Calculated properties

## Lu2ScAlO6 [C2/m]
PBEsol results
CBM effective mass: 0.55 m_0

## C5H5FBrN [P21/m], pressure: 3 GPa
LDA results
CBM effective mass: 1.71 m_0

## C18H15ClF3NO [P1]
HSE06+D3(BJ) results
CBM effective mass: 1.81 m_0

## CdZnGeSe4 [I-4], -4.5% biaxial (001) strain at constant perpendicular cell length
PBEsol+D3 results
CBM effective mass: 0.12 m_0